Computed values

neptunium(IV) chloride (NpCl₄) (I4₁/amd)
functional: PBEsol+U
maximum local spin moment: 3.172 μ_B

Cl1 Fe1 K1 O6 (P312), 5 GPa
functional: DFT (r2SCAN)
maximum local spin moment: 1.742 μ_B

Fe2 K2 O7 Sb2 (P3̄m1)
functional: DFT (r2SCAN)
maximum local spin moment: 3.950 μ_B

tetragonal strontium iron molybdenum oxide (I4/m)
functional: hybrid DFT (HSE06)
remark: doubtful
maximum local spin moment: 4.052 μ_B

BiCrCl6 (C2), spins parallel
functional: HISS
maximum local spin moment: 2.798 μ_B

F6 Rh1 Tl2 (Fm3̄m), [110] axis strained uniaxially by -2%
functional: hybrid DFT (HSE06)
maximum local spin moment: 0.764 μ_B

Co2 Ni1 Pt1 (Amm2)
functional: DFT (LDA)
maximum local spin moment: 1.685 μ_B

RbCuMnTe2 (I-4m2), +2.4% uniaxial strain along [001], other dimensions held
functional: DFT (PBEsol)
maximum local spin moment: 4.084 μ_B
strain energy: 1.601 meV per atom
uniaxial tensile stress (negative in compression): 0.836 GPa

Mo2VSe6 (C2/m)
functional: hybrid DFT (HSE06)
maximum local spin moment: 1.151 μ_B

Ag1 Cr1 F5 (Immm), AFM, alternating (001) planes
functional: DFT (PBEsol)
maximum local spin moment: 2.037 μ_B
energy referenced to the state obtained from a ferromagnetic (FM) initial guess: 3.59 meV per Cr atom

At1 Nd1 O1 (P4/nmm)
functional: rVV10+SOC
maximum local spin moment: 2.890 μ_B
maximum absolute site-resolved orbital moment m_orb: 2.347 μ_B

Au1 Cr1 Se4 (P2/m), spin-parallel state
functional: hybrid DFT (HSE06)
maximum local spin moment: 3.079 μ_B